First-principles data

clean (100)-oriented TiN surface, C atom (in C12H29N3Ta; bonded to N and 3 C) of the adsorbed product of the step Ta(NtBu)(NEt2)3 → Ta(NtBu)(NEt2)2* + NEt2*, coverage 0.86 per nm² by r2SCAN+rVV10 (remark: the product may have lower forms) => d(C–N) 1.47 Å, shortest C-C bond distance 1.53 Å, maximum bond distance r_max(C–C) 1.54 Å, height z (z = 0 at the top heavy atom of the adsorbate-free surface) 3.2 Å